Computed values

[DFT (r2SCAN)] ScZr2Pd2 (No. 127): absorptive part of the interband relative permittivity at 3 eV = 10, absorptive part of the interband relative permittivity at 5 eV = 8.0